Simulation summary

According to r2SCAN+U, orthorhombic CsLuMnO3 (space group No. 63) has a maximum integrated spin magnetization within an atomic sphere of 3.79 μ_B.

At the r2SCAN level, Hf2FeAg (space group P4/mmm) shows a maximum integrated spin magnetization within an atomic sphere of 1.71 μ_B.

At the r2SCAN level, tetragonal AuNb2Ti5 (space group No. 139) shows a maximum integrated spin magnetization within an atomic sphere of 1.00 μ_B.

According to r2SCAN+U, orthorhombic O12VW4 (space group No. 69) has a maximum integrated spin magnetization within an atomic sphere of 1.83 μ_B.

According to r2SCAN, tetragonal Al5Co4V (space group No. 123) has a maximum integrated spin magnetization within an atomic sphere of 1.60 μ_B.

According to r2SCAN, hexagonal Hf3In3Ti2 (space group No. 193) has a maximum integrated spin magnetization within an atomic sphere of 0.70 μ_B.

According to r2SCAN, orthorhombic Co2MgY2 (space group No. 71) has a maximum integrated spin magnetization within an atomic sphere of 1.29 μ_B.

At the r2SCAN+rVV10 level, monoclinic Cs2PaSe4Y (space group No. 10) shows a maximum integrated spin magnetization within an atomic sphere of 1.35 μ_B.

At the r2SCAN level, CaFePdAs2 (space group I-4m2) shows a maximum integrated spin magnetization within an atomic sphere of 2.79 μ_B.

According to r2SCAN, hexagonal Co6Ge4Sc (space group No. 187) has a maximum integrated spin magnetization within an atomic sphere of 0.96 μ_B.

According to r2SCAN+U, ferropseudobrookite (iron dititanate) has a maximum integrated spin magnetization within an atomic sphere of 3.40 μ_B.

At the r2SCAN level, orthorhombic CrNiP2 (space group No. 26) shows a maximum integrated spin magnetization within an atomic sphere of 1.60 μ_B and an energy by which the best altermagnetic configuration is favored over the best non-altermagnetic one of -114 meV per magnetic atom.

At the r2SCAN+U level, LiYMo3O8 (space group P3m1) shows a maximum integrated spin magnetization within an atomic sphere of 1.09 μ_B.

At the r2SCAN level, orthorhombic MnPt2Zn (space group No. 47) shows a maximum integrated spin magnetization within an atomic sphere of 4.01 μ_B.

At the r2SCAN level, monoclinic NbO12P4 (space group No. 15) shows a maximum integrated spin magnetization within an atomic sphere of 0.47 μ_B.

At the r2SCAN+U+rVV10 level, monoclinic CrO15P5 (space group No. 7) shows a maximum integrated spin magnetization within an atomic sphere of 2.41 μ_B and an energy by which the best altermagnetic configuration is favored over the best non-altermagnetic one of -2.4 meV per magnetic atom.